DFT-r2SCAN run on orthorhombic Pd₄SnSb₃ (#44) finished: ε_2 at 3 eV excluding the intraband (Drude) term = 8.3, ε_2 at 5 eV excluding the intraband (Drude) term = 6.5
DFT-r2SCAN run on monoclinic IrPd₃Sn₄ (#6) finished: Ir–Sn nearest-neighbor distance = 2.63 angstrom, Pd–Sn nearest-neighbor distance = 2.64 angstrom
DFT-r2SCAN run on monoclinic NaNb₃Te₄O₁₆ (#11) finished: E_form = -2.0 eV atom⁻¹
DFT-r2SCAN run on tetragonal Y₂HfAlN (#123) finished: bare plasma frequency ω_pl = 3.99 eV, rms Fermi velocity ⟨v_F²⟩^(1/2) = 4.22 ×10⁵ m/s, resistivity–mean free path product (ρλ) = 13.6 ×10⁻¹⁶ Ω m², plasma frequency along the direction where it is lowest = 3.63 eV, maximum Drude plasma frequency = 4.16 eV, resistivity–mean free path product along the best axis = 12.8 ×10⁻¹⁶ Ω m²